DFT results

Crystal; Space group; System; Theory; Result
hexagonal Ti4C3Bi; P6_3/mmc, No. 194; As(Bi), x_As = 25%; DFT (LDA); density of states within about 0.4 eV of the Fermi level 0.454 states/eV per atom
tetragonal Cs2AgF4 (100) surface; I4/mmm, No. 139; 11.1 Å thick layer; DFT-HSE06; work function 5.41 eV